Calculated properties

formula; symmetry; theory; result
monoclinic C₅H₅CdCl₃N₄; #14; r²SCAN+rVV10; "Cd-site Vzz 3.52 ×10²¹ V/m²; quadrupole asymmetry parameter for cadmium 0.58"
triclinic Nb₃S₅; #1; DFT-r2SCAN; enthalpy of formation -1.3 eV atom⁻¹